| Crystal | Symmetry | Case | Method | V/N [Å³ per atom] |
|---|---|---|---|---|
| BiGaO3 | P4mm | - | r2SCAN+D3(BJ) | 12.7 |
| La₂NiCuSi₄ | Amm2, No. 38 | -1.2% isotropic strain within the (001) plane | PBEsol | 17.6 |